Calculated properties

[hybrid DFT (HSE06)] IrAl8 (I4/mmm, No. 139), (110) in-plane biaxial strain of -0.75%: volume per atom = 15.2 Å^3/atom
[DFT-PBEsol] Al2Se3S2 (Cm, No. 8), ε_[010] = -1%, uniaxial: electron effective mass m* = 0.60 m0
[PET-OMat-S (machine-learned potential)] Nb5Cr3 (P4/mmm): K0 = 190 GPa
[DFT-PBEsol] Ba2Bi2O5 (P2_1/c, No. 14), ε_[010] = +1.5%, uniaxial: volume per atom = 18.4 Å^3/atom